DFT results

We ran PBEsol on HSE06 geometries on an In dangling bond (backed by two P and one O) (charge 0; spin moment 1 μB; 0.4 Å into the InP from the interface; nearest its centre are In at 0.0 Å, O at 2.2 Å and P at 2.6 Å) in a stack of Al2O3/InP(001) stack (In-terminated substrate) (remark: atoms' shifts narrowly missed their lab check; one small model of the interface) and found that its defect-induced initial-state In 3d core-level shift for one atom 0.0 Å from the defect center is 0.07 eV, its defect-induced initial-state O 1s core-level shift for one atom 2.2 Å from the defect center is -0.04 eV, its defect-induced initial-state P 2p core-level shift for one atom 2.6 Å from the defect center is 0.01 eV, its defect-induced initial-state P 2p core-level shift for one atom 2.7 Å from the defect center is 0.04 eV, its defect-induced initial-state Al 2p core-level shift for one atom 3.3 Å from the defect center is 0.00 eV and its defect-induced initial-state O 1s core-level shift for one atom 3.4 Å from the defect center is 0.14 eV.
We ran PBEsol on HSE06 geometries on an O vacancy with added N (charge -1; 6.8 Å into the amorphous In3GaZn2O8 from the interface; nearest its centre are N at 0.0 Å, In at 2.1 Å and In at 2.1 Å) in a stack of Al2O3 on In3GaZn2O8 (both amorphous) (remark: atoms' shifts narrowly missed their lab check; one small model of the interface; includes a wider rearrangement of the stack) and found that its defect-induced In 3d XPS binding energy shift in the initial-state approximation for the one atom of the lower-valued of 2 types located 2.1 Å from the center of the defect is -0.23 eV, its initial-state contribution to the defect-induced In 3d binding-energy shift ΔEB of an individual atom 2.1 Å from the defect center (algebraically higher of 2 distinct shifts at that distance) is -0.05 eV, its defect-induced In 3d XPS binding energy shift in the initial-state approximation for the one atom of the lower-valued of 2 types located 2.2 Å from the center of the defect is -0.30 eV, its initial-state contribution to the defect-induced In 3d binding-energy shift ΔEB of an individual atom 2.2 Å from the defect center (algebraically higher of 2 distinct shifts at that distance) is -0.11 eV, its defect-induced initial-state O 1s core-level shift for one atom 2.7 Å from the defect center is -0.36 eV and its defect-induced initial-state O 1s core-level shift for one atom 2.8 Å from the defect center is -0.01 eV.
We ran PBEsol on HSE06 geometries on an O vacancy with added N (charge +4; spin moment 1 μB; 3.4 Å into the amorphous InGaZnO4 from the interface; nearest its centre are N at 0.0 Å, O at 1.3 Å and O at 1.3 Å) in a stack of Al2O3 on InGaZnO4 (both amorphous) (remark: atoms' shifts narrowly missed their lab check; one small model of the interface; includes a wider rearrangement of the stack; an unsure alignment; atoms move off their sites; the defect has rebonded away from its first site) and found that its defect-induced In 3d XPS binding energy shift in the initial-state approximation for the one atom of the lower-valued of 2 types located 3.1 Å from the center of the defect is 0.92 eV, its initial-state contribution to the defect-induced In 3d binding-energy shift ΔEB of an individual atom 3.1 Å from the defect center (algebraically higher of 2 distinct shifts at that distance) is 1.05 eV, its defect-induced initial-state In 3d core-level shift for one atom 3.2 Å from the defect center is 0.61 eV, its defect-induced initial-state O 1s core-level shift for one atom 3.2 Å from the defect center is 0.38 eV, its defect-induced initial-state O 1s core-level shift for one atom 3.3 Å from the defect center is 0.10 eV and its defect-induced initial-state Zn 2p core-level shift for one atom 3.5 Å from the defect center is 0.30 eV.